Simulation summary

Within r2SCAN, LiAgBi2I8 in C2/m (remark: doubtful: the cell and its end members may not have kept one structure) is found to have an excess enthalpy over a mechanical mixture of Imma AgBiI<sub>4</sub> and Imma LiBiI<sub>4</sub> of 0.818 meV per atom.